Computed values

According to transition-state theory with Eckart tunneling on ωB97M-V//ωB97X-D3(BJ), the gas-phase reaction MoCl5 + SiH(OSiH3)3 → Mo(Si(OSiH3)3)Cl4 + HCl (second reactant: a molecular model of a hydride; surface modeled: silica) (remark: not checked against measurements; another of the model's groups binds in the highest saddle, which may lie too low) has a log10 of the rate constant in cm³ molecule⁻¹ s⁻¹ (100 °C, high-pressure limit) of -24.9, a log10 of the rate constant in cm³ molecule⁻¹ s⁻¹ (200 °C, high-pressure limit) of -23.1, a log10 of the rate constant in cm³ molecule⁻¹ s⁻¹ (300 °C, high-pressure limit) of -21.8 and a log10 of the rate constant in cm³ molecule⁻¹ s⁻¹ (400 °C, high-pressure limit) of -20.9.

According to transition-state theory with Eckart tunneling on ωB97M-V//ωB97X-D3(BJ), the gas-phase ligand exchange SiH3N(CH3)2 + Al(N(CH3)2)3 → SiH2(N(CH3)2)2 + AlH(N(CH3)2)2 (remark: not checked against measurements; a lower saddle may exist; overstated, as the saddle lies below the reactants) has a log10 of the rate constant in cm³ molecule⁻¹ s⁻¹ (100 °C, high-pressure limit) of -17.0, a log10 of the rate constant in cm³ molecule⁻¹ s⁻¹ (200 °C, high-pressure limit) of -17.0, a log10 of the rate constant in cm³ molecule⁻¹ s⁻¹ (300 °C, high-pressure limit) of -17.0 and a log10 of the rate constant in cm³ molecule⁻¹ s⁻¹ (400 °C, high-pressure limit) of -17.0.

According to transition-state theory with Eckart tunneling on PW6B95-D3(BJ)//ωB97X-D3(BJ), the gas-phase protolysis Ir(MeCp)(chd) + CH3OH → Ir(CH3O)(chd) + MeCpH (MeCpH: 1-methylcyclopentadiene, chd: 1,3-cyclohexadiene) (remark: the same calculation in ωB97M-V missed its lab check on rates) has a log10 of the rate constant in cm³ molecule⁻¹ s⁻¹ (100 °C, high-pressure limit) of -35.5, a log10 of the rate constant in cm³ molecule⁻¹ s⁻¹ (200 °C, high-pressure limit) of -31.1, a log10 of the rate constant in cm³ molecule⁻¹ s⁻¹ (300 °C, high-pressure limit) of -28.2 and a log10 of the rate constant in cm³ molecule⁻¹ s⁻¹ (400 °C, high-pressure limit) of -26.1.

At the transition-state theory with Eckart tunneling on r2SCAN-D4//ωB97X-D3(BJ) level, the gas-phase ligand exchange Pt(acac)2 + SiH2Cl2 → Pt(acac)Cl + SiH2ClOC(CH3)(CHC(CH3)(O)) (acac: acetylacetonate) (remark: not checked against measurements) shows a log10 of the rate constant in cm³ molecule⁻¹ s⁻¹ (100 °C, high-pressure limit) of -31.1, a log10 of the rate constant in cm³ molecule⁻¹ s⁻¹ (200 °C, high-pressure limit) of -27.7, a log10 of the rate constant in cm³ molecule⁻¹ s⁻¹ (300 °C, high-pressure limit) of -25.4 and a log10 of the rate constant in cm³ molecule⁻¹ s⁻¹ (400 °C, high-pressure limit) of -23.8.

According to transition-state theory with Eckart tunneling on PW6B95-D3(BJ)//ωB97X-D3(BJ), the gas-phase reaction MoO2Br2 + cyclo[NHSiH2NHSiH2] → MoO2(cyclo[NSiH2NHSiH2])Br + HBr (second reactant: a molecular model of a silazane ring of two Si; surface modeled: silicon nitride) (remark: not checked against measurements; a structure keeps a stray imaginary mode) has a log10 of the rate constant in cm³ molecule⁻¹ s⁻¹ (100 °C, high-pressure limit) of -22.3, a log10 of the rate constant in cm³ molecule⁻¹ s⁻¹ (200 °C, high-pressure limit) of -20.8, a log10 of the rate constant in cm³ molecule⁻¹ s⁻¹ (300 °C, high-pressure limit) of -19.8 and a log10 of the rate constant in cm³ molecule⁻¹ s⁻¹ (400 °C, high-pressure limit) of -19.0.

According to transition-state theory with Eckart tunneling on r2SCAN-D4//ωB97X-D3(BJ), gas-phase ligand exchange between NbBr5 and SiH2Cl2 to form NbBr4Cl and SiH2BrCl (remark: not checked against measurements) has a log10 of the rate constant in cm³ molecule⁻¹ s⁻¹ (100 °C, high-pressure limit) of -25.9, a log10 of the rate constant in cm³ molecule⁻¹ s⁻¹ (200 °C, high-pressure limit) of -23.6, a log10 of the rate constant in cm³ molecule⁻¹ s⁻¹ (300 °C, high-pressure limit) of -22.1 and a log10 of the rate constant in cm³ molecule⁻¹ s⁻¹ (400 °C, high-pressure limit) of -21.0.

At the transition-state theory with Eckart tunneling on ωB97M-V//ωB97X-D3(BJ) level, gas-phase ligand exchange between CrO2Cl2 and Zn(C2H5)2 to form CrO2(C2H5)Cl and Zn(C2H5)Cl (remark: not checked against measurements) shows a log10 of the rate constant in cm³ molecule⁻¹ s⁻¹ (100 °C, high-pressure limit) of -20.0, a log10 of the rate constant in cm³ molecule⁻¹ s⁻¹ (200 °C, high-pressure limit) of -19.1, a log10 of the rate constant in cm³ molecule⁻¹ s⁻¹ (300 °C, high-pressure limit) of -18.5 and a log10 of the rate constant in cm³ molecule⁻¹ s⁻¹ (400 °C, high-pressure limit) of -18.0.

According to transition-state theory with Eckart tunneling on r2SCAN-D4//ωB97X-D3(BJ), the gas-phase reaction Ru(C2H5)Cp(CO)2 + Si(OH)(OSiH3)3 → RuCp(OH)(CO)2 + Si(OSiH3)3(CH2CH3) (second reactant: a molecular model of a lone silanol; surface modeled: silica) (remark: not checked against measurements) has a log10 of the rate constant in cm³ molecule⁻¹ s⁻¹ (100 °C, high-pressure limit) of -51.3, a log10 of the rate constant in cm³ molecule⁻¹ s⁻¹ (200 °C, high-pressure limit) of -44.3, a log10 of the rate constant in cm³ molecule⁻¹ s⁻¹ (300 °C, high-pressure limit) of -39.7 and a log10 of the rate constant in cm³ molecule⁻¹ s⁻¹ (400 °C, high-pressure limit) of -36.4.

At the transition-state theory with Eckart tunneling on PBE0-D3(BJ)//ωB97X-D3(BJ) level, the gas-phase reaction SiCl3(CH2CH2CH3) + cyclo[CH2SiH2CH2SiH2] → SiCl2(CH2CH2CH3)(CH2SiH2CH2SiH2Cl) (second reactant: a molecular model of a carbosilane ring of two Si; surface modeled: a low-k organosilicate) (remark: not checked against measurements) shows a log10 of the rate constant in cm³ molecule⁻¹ s⁻¹ (100 °C, high-pressure limit) of -39.8, a log10 of the rate constant in cm³ molecule⁻¹ s⁻¹ (200 °C, high-pressure limit) of -34.8, a log10 of the rate constant in cm³ molecule⁻¹ s⁻¹ (300 °C, high-pressure limit) of -31.5 and a log10 of the rate constant in cm³ molecule⁻¹ s⁻¹ (400 °C, high-pressure limit) of -29.1.

According to transition-state theory with Eckart tunneling on r2SCAN-D4//ωB97X-D3(BJ), gas-phase ligand exchange between Sn(CH3)4 and AlH3 to form SnH(CH3)3 and AlH2(CH3) (remark: not checked against measurements) has a log10 of the rate constant in cm³ molecule⁻¹ s⁻¹ (100 °C, high-pressure limit) of -14.6, a log10 of the rate constant in cm³ molecule⁻¹ s⁻¹ (200 °C, high-pressure limit) of -14.3, a log10 of the rate constant in cm³ molecule⁻¹ s⁻¹ (300 °C, high-pressure limit) of -14.1 and a log10 of the rate constant in cm³ molecule⁻¹ s⁻¹ (400 °C, high-pressure limit) of -13.9.

According to transition-state theory with Eckart tunneling on ωB97M-V//ωB97X-D3(BJ), the gas-phase ligand exchange Ti(N(CH3)2)4 + BH3 → TiH(N(CH3)2)3 + BH2N(CH3)2 (remark: not checked against measurements; in ωB97M-V at 300 °C it's limited by collisions, so only an upper bound; overstated, as the saddle lies below the reactants) has a log10 of the rate constant in cm³ molecule⁻¹ s⁻¹ (100 °C, high-pressure limit) of -9.2, a log10 of the rate constant in cm³ molecule⁻¹ s⁻¹ (200 °C, high-pressure limit) of -9.2, a log10 of the rate constant in cm³ molecule⁻¹ s⁻¹ (300 °C, high-pressure limit) of -9.1 and a log10 of the rate constant in cm³ molecule⁻¹ s⁻¹ (400 °C, high-pressure limit) of -9.1.

At the transition-state theory with Eckart tunneling on ωB97M-V//ωB97X-D3(BJ) level, the gas-phase protolysis IrF6 + HCOOH → Ir(HCOO)F5 + HF (remark: this method missed its lab check on rates; strong spin-orbit coupling is left out) shows a log10 of the rate constant in cm³ molecule⁻¹ s⁻¹ (100 °C, high-pressure limit) of -28.8, a log10 of the rate constant in cm³ molecule⁻¹ s⁻¹ (200 °C, high-pressure limit) of -25.2, a log10 of the rate constant in cm³ molecule⁻¹ s⁻¹ (300 °C, high-pressure limit) of -22.9 and a log10 of the rate constant in cm³ molecule⁻¹ s⁻¹ (400 °C, high-pressure limit) of -21.2.

At the transition-state theory with Eckart tunneling on ωB97M-V//ωB97X-D3(BJ) level, the gas-phase reaction MoO2Br2 + SiF(OSiH3)3 → MoO2BrF + SiBr(OSiH3)3 (second reactant: a molecular model of a fluoride; surface modeled: silica) (remark: not checked against measurements) shows a log10 of the rate constant in cm³ molecule⁻¹ s⁻¹ (100 °C, high-pressure limit) of -31.9, a log10 of the rate constant in cm³ molecule⁻¹ s⁻¹ (200 °C, high-pressure limit) of -28.7, a log10 of the rate constant in cm³ molecule⁻¹ s⁻¹ (300 °C, high-pressure limit) of -26.6 and a log10 of the rate constant in cm³ molecule⁻¹ s⁻¹ (400 °C, high-pressure limit) of -25.1.

At the transition-state theory with Eckart tunneling on ωB97M-V//ωB97X-D3(BJ) level, the gas-phase reaction of Ir(acac)(CO)2 with SiH2I2 to give IrI(CO)2 and SiH2IOC(CH3)(CHC(CH3)(O)) by ligand exchange (acac: acetylacetonate) (remark: not checked against measurements) shows a log10 of the rate constant in cm³ molecule⁻¹ s⁻¹ (100 °C, high-pressure limit) of -25.2, a log10 of the rate constant in cm³ molecule⁻¹ s⁻¹ (200 °C, high-pressure limit) of -23.2, a log10 of the rate constant in cm³ molecule⁻¹ s⁻¹ (300 °C, high-pressure limit) of -21.9 and a log10 of the rate constant in cm³ molecule⁻¹ s⁻¹ (400 °C, high-pressure limit) of -21.0.

According to transition-state theory with Eckart tunneling on r2SCAN-D4//ωB97X-D3(BJ), H + SiH3N(CH3)2 → H2 + SiH2N(CH3)2 (abstraction, gas phase) has a log10 of the rate constant in cm³ molecule⁻¹ s⁻¹ (100 °C, high-pressure limit) of -8.9, a log10 of the rate constant in cm³ molecule⁻¹ s⁻¹ (200 °C, high-pressure limit) of -9.1, a log10 of the rate constant in cm³ molecule⁻¹ s⁻¹ (300 °C, high-pressure limit) of -9.3 and a log10 of the rate constant in cm³ molecule⁻¹ s⁻¹ (400 °C, high-pressure limit) of -9.4.

At the transition-state theory with Eckart tunneling on PW6B95-D3(BJ)//ωB97X-D3(BJ) (ωB97X-V for some structures) level, the gas-phase reaction MoOF4 + Si(OH)2(OSiH3)2 → MoO(OSi(OH)(OSiH3)2)F3 + HF (second reactant: a molecular model of a geminal silanol; surface modeled: silica) (remark: not checked against measurements) shows a log10 of the rate constant in cm³ molecule⁻¹ s⁻¹ (100 °C, high-pressure limit) of -17.0, a log10 of the rate constant in cm³ molecule⁻¹ s⁻¹ (200 °C, high-pressure limit) of -16.8, a log10 of the rate constant in cm³ molecule⁻¹ s⁻¹ (300 °C, high-pressure limit) of -16.6 and a log10 of the rate constant in cm³ molecule⁻¹ s⁻¹ (400 °C, high-pressure limit) of -16.5.